1. clean GaAs(001)(2×4)-β2, neutral S atom on As's site, A = 2.55 nm² per surface cell: r²SCAN+rVV10 (remark: this method missed its lab check; includes a rearrangement of the surface; the reference has a trapped carrier, so it depends on that one's depth) segregation energy from the seventh atomic layer to the third atomic layer (a threefold site next to one anion) (negative if favourable) -0.96 eV